Calculations on CaMgSbI (R-3m, no. 166) with PET-OMat-S+D3(BJ) (machine-learned potential) yield a bulk modulus of 24 GPa.
Calculations on CaYNi2 (P4/mmm) with PET-OMat-S (machine-learned potential) yield a bulk modulus of 59 GPa.
Calculations on LuBiO4 (C2/c) with PBEsol yield a bulk modulus of 144 GPa.
Calculations on LaCo2Ga2 (I4/mmm, no. 139) with MACE-MPA-0 (machine-learned potential) yield a bulk modulus of 85 GPa.
Calculations on NaAg2TlCl6 (R3, no. 146) with PET-OMat-S (machine-learned potential) yield a bulk modulus of 27 GPa.
With PBEsol, we obtain for LaIrAl6 (P4/mmm, no. 123) a bulk modulus of 96 GPa.
With PBEsol, we obtain for Ti6Al2N (Fm-3m, no. 225) a bulk modulus of 144 GPa.
With HSEsol, we obtain for LiBa2CuO4 (P4/mmm, no. 123) a bulk modulus of 96 GPa.